First-principles data

monoclinic Ba₂LaMoO₆ (P2₁/c); r²SCAN+U shifted to the HSE06 gap; calculated absorption onset energy minus bandgap: 0.55 eV; direct absorption edge (α = 10 μm⁻¹): 1.86 eV; direct optical absorption coefficient α at λ = 589 nm: 2.7 per μm; theoretical maximum power conversion efficiency of a 0.5 μm thick solar cell from direct absorption: 11.9 %
monoclinic Cs₂La₂ZrSe₆ (C2/m); r²SCAN+rVV10 shifted to the HSE06 gap; calculated absorption onset energy minus bandgap: 0.42 eV; direct absorption edge (α = 10 μm⁻¹): 3.08 eV; direct optical absorption coefficient α at λ = 589 nm: 0.00 per μm; theoretical maximum power conversion efficiency of a 0.5 μm thick solar cell from direct absorption: 4.6 %
monoclinic FeICl₅ (C2/c); r²SCAN+U+rVV10 shifted to the HSE06 gap; calculated absorption onset energy minus bandgap: 0.67 eV; direct absorption edge (α = 10 μm⁻¹): 2.02 eV; theoretical maximum power conversion efficiency of a 0.5 μm thick solar cell from direct absorption: 14.3 %
In2NbCl4F2 (C2/m); r²SCAN+rVV10 shifted to the HSE06 gap; calculated absorption onset energy minus bandgap: 0.11 eV; direct absorption edge (α = 10 μm⁻¹): 4.17 eV; direct optical absorption coefficient α at λ = 589 nm: 0.00 per μm; theoretical maximum power conversion efficiency of a 0.5 μm thick solar cell from direct absorption: 8.2 %
K2VBr4Cl2 (C2/m); r²SCAN+U+rVV10 shifted to the HSE06 gap; calculated absorption onset energy minus bandgap: 0.33 eV; direct absorption edge (α = 10 μm⁻¹): 2.30 eV; direct optical absorption coefficient α at λ = 589 nm: 0.77 per μm; theoretical maximum power conversion efficiency of a 0.5 μm thick solar cell from direct absorption: 17.6 %
monoclinic Ba₂SrF₈ (C2/m); r²SCAN shifted to the HSE06 gap; calculated absorption onset energy minus bandgap: 0.08 eV; direct absorption edge (α = 10 μm⁻¹): 3.22 eV; direct optical absorption coefficient α at λ = 589 nm: 0.00 per μm; theoretical maximum power conversion efficiency of a 0.5 μm thick solar cell from direct absorption: 4.1 %
monoclinic TlErP₂Se₆ (P2₁); r²SCAN+rVV10 shifted to the HSE06 gap (remark: 4f levels left out); calculated absorption onset energy minus bandgap: 0.37 eV; direct absorption edge (α = 10 μm⁻¹): 2.90 eV; direct optical absorption coefficient α at λ = 589 nm: 0.00 per μm; theoretical maximum power conversion efficiency of a 0.5 μm thick solar cell from direct absorption: 11.6 %
tetragonal Ag₂RuF₆ (P4₂/mnm); r²SCAN shifted to the HSE06 gap; calculated absorption onset energy minus bandgap: 0.88 eV; direct absorption edge (α = 10 μm⁻¹): 3.19 eV; direct optical absorption coefficient α at λ = 589 nm: 0.00 per μm; theoretical maximum power conversion efficiency of a 0.5 μm thick solar cell from direct absorption: 4.3 %